Computed values

1. amorphous SiO$_2$ film surface with an areal OH density of 4.1/nm², reaction O-H* + Ru(C6H6)(chd) → O-Ru(C6H6)(chd·H)* (Ru(C6H6)(chd) = (benzene)(1,3-cyclohexadiene)ruthenium) at a full inhibitor layer of acetic acid (bound by AcOH + OH* → C2H3O2* + H2O; 3.4 per nm²), less one molecule per cell,, surface cell area 1.45 nm²: r2SCAN+rVV10 (remark: a spectator ligand has slipped on or left its metal; an unconfirmed saddle; one patch of a glass that a learned potential made; the slab has a lower form) H–C distance between the reacting atoms in the transition state 1.33 Å, Ru–O distance between the reacting atoms in the transition state 2.92 Å, O–H distance between the reacting atoms in the transition state 1.42 Å, Ru–C distance between the reacting atoms in the transition state 2.26 Å